DFT results

NbMoSi (niobium molybdenum silicide) (space group Pnma) was studied in DFT-r2SCAN, where its V/N equals 15.5 Å³/atom.